DFT-r2SCAN run on amorphous In-Zn-O with In:Zn = 1:3, O atom (bonded to 2 In and 2 Zn; 3.85 Å from the defect) at an O vacancy (charge +2; the missing O was bonded to 3 In and 1 Zn; nearest metals In at 2.0 Å, Zn at 2.3 Å, In at 2.4 Å, In at 2.7 Å and In at 3.5 Å) (remark: not checked against measurements; a learned potential made the glass; includes a lasting rearrangement of the glass; without the cell's charged background, about 0.2 eV higher per unit of positive charge; with the core hole its sign may differ) finished: O 1s XPS binding energy shift (initial-state approximation) referenced to the mean of all O sites in the defect-free film = 0.09 eV, initial-state oxygen 1s core-electron binding energy minus that of the same atom without the defect = -0.07 eV
HSE06 on r²SCAN+rVV10 geometries run on a free-standing (011) film of 8 cation layers cut from polar orthorhombic (Pca21) Hf0.5Zr0.5O2, polar axis c, Hf and Zr in alternate planes, at -3% biaxial strain, with 1 × (OH⁻ added on the positive face and H⁺ added on the negative face) per 35 Å² cell (remark: not checked against measurements; the bare film is only metastable; it may have no barrier to the lower form; sensitive to the arrangement of H; only metastable) finished: change in ionization potential relative to the bare film (from the bulk VBM, averaged over both surfaces) = -0.44 eV